First-principles data

BF3 on GaN(0001), top Ga atoms three-quarters OH-terminated and one-quarter H2O-terminated, coverage 0.95 per nm², intact / r2SCAN+rVV10 (remark: the slab has an unscreened polarization field; the surface is metastable, as it has a lower form) / shortest bond length between an B atom of the adsorbate and an O atom of the surface 1.49 angstrom / O-H(surf)···F hydrogen bond length (shortest, H···F) 1.77 angstrom / maximum change in B–F bond length upon adsorption 0.118 angstrom